Tl5Cu14Se10 [C2/m, #12]; r2SCAN+rVV10; E_form -0.25 eV per atom
CuPt-ordered Ga0.5Al0.5As; DFT-r2SCAN; E_form -0.54 eV per atom
CuCd2GaS4 [I-4]; DFT-r2SCAN; E_form -0.75 eV per atom
BiWSbO6 [C2, #5]; r2SCAN+rVV10; E_form -1.88 eV per atom